A V<sub>Al</sub> (q = 0) center in AlNb<sub>2</sub>C MAX phase [P6<sub>3</sub>/mmc] (32-atom host supercell) was studied in DFT-PBE, where its mean outward shift of the defect site's first shell of neighbours equals -0.012 Å and its largest shift of a host atom equals 0.074 Å.